Simulation summary

| Formula | Symmetry | Case | Method | Remark | Result |
|---|---|---|---|---|---|
| Aurivillius-phase SrBi2Ta2O9 | Cmc21 | N on O's site, on the 8b site with 1 Ta neighbours at a mean 1.89 Å | r2SCAN meta-GGA | - | nearest-neighbor N-O distance (charge state +5) 1.23 Å; N off-site displacement, q = +5 0.41 Å; nearest-neighbor N-O distance (charge state +3) 1.23 Å; N off-site displacement, q = +3 0.31 Å |
| B-Ta2O5 | C2/c | interstitial N | HSE06 hybrid DFT | this charge state isn't settled | nearest-neighbor N-O distance (charge state +5) 1.23 Å |